Computed values

GAM run on CaZrP2 (space group R-3m, No. 166) finished: E_form = -0.74 eV atom⁻¹
PET-OMAD-S (machine-learned potential) run on Na2CaHfTe4 (space group P2/m) finished: E_form = -1.06 eV atom⁻¹
MACE-MPA-0 (machine-learned potential) run on VAu (space group P4/mmm, No. 123) finished: E_form = 0.07 eV atom⁻¹
PET-OMat-S (machine-learned potential) run on InGa3N3As (space group P3m1, No. 156) finished: E_form = -0.11 eV atom⁻¹
AM05 run on In2Ga2AlAs3P2 (space group Cm) (remark: doubtful: it includes the strain energy of another functional's geometry) finished: E_form = -0.30 eV atom⁻¹
DFT-HSE06 run on Ga4N2AsSb (space group Pmm2) finished: E_form = 0.00 eV atom⁻¹
DFT-r2SCAN run on In2Al5As4Sb3 (space group R3m, No. 160) finished: E_form = -0.38 eV atom⁻¹
DFT-r2SCAN run on LiGeP2 (space group I-42d) finished: E_form = -0.08 eV atom⁻¹